Simulation summary

hydroxylated (001) face of anatase-phase TiO₂ bearing 4.7 terminal OH groups per square nanometer, surface Ti atom (bonded to 4 O, and to O of the adsorbate; 1.5 Å below the adsorbate-free surface's top heavy atom) beside reacted MeCHO (turned into C2H5O2 (with OH from the slab, on Ti)), adsorption density 0.78 nm⁻² by r2SCAN on r2SCAN+rVV10 geometries (remark: the real surface's full reconstruction is left out; other products may be lower) => Bader charge of Ti (ground state) 2.27 e, Bader charge of Ti (with the core hole, counting its charge) 2.07 e